Calculated properties

Q: What does r2SCAN+rVV10 give for LaSi2NbO8 in I-4m2, #119?
A: The formation energy is -3.12 eV/atom.

Task: estimate the r2SCAN result for a V_N^× center (site 2 of 3) in GaAl5N6 in P31m, #157 (36-atom cell).
Answer: mean outward shift of the defect site's first shell of neighbours -0.026 Å and largest shift of a host atom 0.061 Å

Q: What does HSE06 give for a P_i^× center in Al2BP3 in I-4m2, #119 (30-atom cell)?
A: The calculated widest gap near the Fermi level is 0.590 eV, the calculated gap between filled and empty levels is 0.590 eV, the net spin moment of the cell is 0.999 μB and the largest spin moment on one atom is 0.243 μB.

Q: What does r2SCAN give for Ge substituting for Si (5-fold site) in CeIr2Si2 in Cmme (1 in 12) (remark: doubtful)?
A: The net spin moment of the cell is 3.578 μB.

Task: estimate the Stillinger-Weber (force field) result for HgZn4Se4Te in Imm2, #44 (remark: without LO-TO splitting).
Answer: highest zone-center phonon 325 cm-1

Task: estimate the PBEsol result for Sb substituting for Si (next to 2 Ni, 4 Pt and 2 Si) in Pt3NiSi4 in Pm (25% Sb).
Answer: density of states within about 0.4 eV of the Fermi level 0.322 states/eV per atom

Task: estimate the optB88-vdW result for Pt3Se4S2 in R3, #146 (remark: doubtful: it relaxed to a cell whose proportions differ from the given one's by over 8%).
Answer: density of states within about 0.2 eV of the Fermi level 0.082 states/eV per atom

Task: estimate the PBE result for Hf4SiCN2 in C2/m.
Answer: lattice constant a 10.80 Å, lattice constant b 3.185 Å and lattice constant c 7.035 Å

Q: What does LDA give for the (11-20) In2PAs surface in P3m1, #156 (4.2 Å film)?
A: The surface energy is 0.56 J/m2.

Task: estimate the PET-OMat-S (machine-learned potential) result for ZrPtSi2 in Pmc21 (remark: doubtful: it relaxed to a cell whose proportions differ from the given one's by over 8%).
Answer: volume 16.9 Å³/atom

Q: What does PBEsol give for the (010) surface of LaAu in Cmcm (11.4 Å film)?
A: The mean distance to the nearest neighbour is 3.086 Å, the distance between the film's outermost nuclei is 8.687 Å and the shortest distance between two atoms is 3.031 Å.

Q: What does LDA give for Al3GaSb4 in P3m1, #156 (remark: doubtful: it includes the strain energy of another functional's geometry)?
A: The formation energy is -0.13 eV/atom.